Formula  Symmetry  experiment  Theory  Remark  Result
hexagonal GaN(10-10) deposited on orthorhombic Na₂PtO₂(011)  -  -  r²SCAN+rVV10 with HSE06 band edges  -  VBO (GaN − Na₂PtO₂) 0.338 eV; CBO (GaN − Na₂PtO₂) 0.349 eV
monoclinic La₂SiO₅(100)/tetragonal SnO₂(110) interface, coincidence cell 2  -  -  r²SCAN+rVV10  -  work of interfacial separation 1.31 J/m²; d_min (film–substrate) 2.00 Å; interface dipole barrier -2.38 eV
cubic NbFeSb(110)/orthorhombic BaTiO₃(010) interface  -  -  r²SCAN+rVV10  -  work of interfacial separation 1.93 J/m²; d_min (film–substrate) 1.98 Å; interface dipole barrier 0.842 eV
orthorhombic Ag₂BaSnSe₄(001)/monoclinic BiVO₄(010) interface  -  -  r²SCAN+rVV10  -  work of interfacial separation 0.528 J/m²; d_min (film–substrate) 2.51 Å; interface dipole barrier -0.489 eV
tetragonal Ta₄N₅(001)/cubic HfN(100) interface  -  -  r²SCAN+rVV10  -  work of interfacial separation 3.97 J/m²; d_min (film–substrate) 2.13 Å; contact potential across the interface 0.758 eV
P-3m1 ZrTe2(0001) on I4/mmm NbPd3(101)  -  -  r²SCAN+rVV10  -  work of interfacial separation 1.97 J/m²; d_min (film–substrate) 2.67 Å; contact potential across the interface 1.41 eV
C2/c CaGa4O7(100) on Fm-3m NiO(100)  -  -  r²SCAN+rVV10  -  work of interfacial separation 1.93 J/m²; d_min (film–substrate) 1.94 Å; interface dipole barrier 1.39 eV
cubic NiAl(110)/cubic CoSi(110) interface  -  -  r²SCAN+rVV10  -  work of interfacial separation 3.00 J/m²; d_min (film–substrate) 2.13 Å; contact potential across the interface -0.188 eV
cubic TiRu(100)/tetragonal Ti₂N(110) interface, coincidence cell 3  -  -  r²SCAN+rVV10  -  work of interfacial separation 5.88 J/m²; d_min (film–substrate) 2.40 Å; contact potential across the interface 0.527 eV
Pm-3m ScPt3(100) on Fm-3m KF(100)  -  -  r²SCAN+rVV10 with HSE06 band edges  this method failed a lab check: a barrier's change between two metals on one substrate  n-type barrier height 2.00 eV; p-type barrier height 6.40 eV
I41/amd Mg2NF(101) on P63/mmc LiO(0001)  -  -  r²SCAN+rVV10  -  work of interfacial separation 1.26 J/m²; d_min (film–substrate) 2.00 Å; interface dipole barrier 0.652 eV
orthorhombic SrSnO₃(010)/orthorhombic YCuS₂(100) interface  -  -  r²SCAN+rVV10  -  work of interfacial separation 1.51 J/m²; d_min (film–substrate) 2.29 Å; interface dipole barrier -1.67 eV
hexagonal SrAg₅(10-10)/hexagonal NbAu₂(10-10) interface  -  -  r²SCAN+rVV10  -  work of interfacial separation 2.88 J/m²; d_min (film–substrate) 2.81 Å; contact potential across the interface 0.100 eV
cubic Au(100)/rhombohedral AgScO₂(01-12) interface, coincidence cell 3  -  -  r²SCAN+rVV10  this method failed a lab check: work of separation  work of interfacial separation 1.07 J/m²
cubic Ag(100)/tetragonal TlInTe₂(100) interface  -  -  r²SCAN+rVV10  -  d_min (film–substrate) 2.79 Å; interface dipole barrier -0.369 eV
AlAs₀.₃₇₅P₀.₆₂₅/AlP heterostructure grown on AlP(001)  -  -  HSE06 + spin-orbit coupling  -  CBO (AlP − AlAs₀.₃₇₅P₀.₆₂₅) -0.0308 eV; VBO (AlAs₀.₃₇₅P₀.₆₂₅ − AlP) 0.328 eV; calculated band gap Eg of AlAs₀.₃₇₅P₀.₆₂₅ 1.95 eV; calculated band gap Eg of AlP 2.25 eV
cubic GaAs(110) deposited on orthorhombic MoO₃(100)  -  -  r²SCAN+rVV10 with HSE06 band edges  -  VBO (GaAs − MoO₃) 2.95 eV; CBO (GaAs − MoO₃) 1.05 eV
Fm-3m Co2MnGe(111) on P63/mmc CaIn2P2(0001)  -  -  r²SCAN+rVV10 with HSE06 band edges  this method failed a lab check: a barrier's change between two metals on one substrate  n-type barrier height 1.17 eV; p-type barrier height -0.0273 eV
P-43m Cu3NbSe4(110) on Fm-3m RbCl(100), fit 2  -  -  r²SCAN+rVV10 with HSE06 band edges  -  VBO (Cu₃NbSe₄ − RbCl) 2.76 eV; CBO (Cu₃NbSe₄ − RbCl) -1.38 eV
film of Pb(111) on quartz-structured SiO₂(0001)  -  Pb on SiO2: work of adhesion = 0.218 J/m² (1198 K, liquid metal, in Ar, sessile drop)  r²SCAN+rVV10  this method failed a lab check: a work of adhesion's change between two substrates  work of separation (WoS) 0.220 J/m²; Wad (capped at 2γ_metal) 0.224 J/m²; wetting angle 121 °
monoclinic KY(CO₃)₂  C2/c  -  r2SCAN meta-GGA  -  shear modulus 27 GPa; elastic modulus (E) 70 GPa
tetragonal CuAlSe₂(110)/cubic ScPtSb(110) interface  -  -  r²SCAN+rVV10  -  work of interfacial separation 1.05 J/m²; d_min (film–substrate) 2.43 Å; interface dipole barrier 0.671 eV
Al0.6875Ga0.3125As0.5P0.5/Al0.0625Ga0.9375As0.25P0.75 on GaP(110)  -  -  HSE06 + spin-orbit coupling  -  CBO (Al₀.₀₆₂₅Ga₀.₉₃₇₅As₀.₂₅P₀.₇₅ − Al₀.₆₈₇₅Ga₀.₃₁₂₅As₀.₅P₀.₅) 0.395 eV; VBO (Al₀.₆₈₇₅Ga₀.₃₁₂₅As₀.₅P₀.₅ − Al₀.₀₆₂₅Ga₀.₉₃₇₅As₀.₂₅P₀.₇₅) -0.160 eV; calculated band gap Eg of Al₀.₆₈₇₅Ga₀.₃₁₂₅As₀.₅P₀.₅ 1.71 eV; calculated band gap Eg of Al₀.₀₆₂₅Ga₀.₉₃₇₅As₀.₂₅P₀.₇₅ 1.95 eV
La2ZrO5  Pnma  -  DFT (PBEsol)  -  formation energy from the elements -3.52 eV per atom